Computed values

We ran r²SCAN on the 121Sb Mössbauer spectrum of Hf2ZrNi2Pd2Sb4 (space group Pm) and found that its average isomer shift relative to InSb is 1.95 mm/s. We ran r2SCAN+rVV10 on Sb-121 Moessbauer spectrometry of Y₁₀Sb₃Se₇ (space group C2/m, No. 12) and found that its average isomer shift relative to InSb is 1.75 mm/s. We ran r²SCAN on Sb-121 Moessbauer spectrometry of Pt₃SnSb₅ (space group P2/m, No. 10) and found that its average isomer shift relative to InSb is -0.26 mm/s. We ran r²SCAN on Sb-121 Moessbauer spectrometry of Zr₂Ti₄C₃Sb₃ (space group C2/c, No. 15) and found that its average isomer shift relative to InSb is 0.00 mm/s. When the 121Sb Mössbauer spectrum of RbV3Sb5 (space group P6/mmm) is calculated with r2SCAN+rVV10, the average isomer shift relative to InSb is -1.04 mm/s.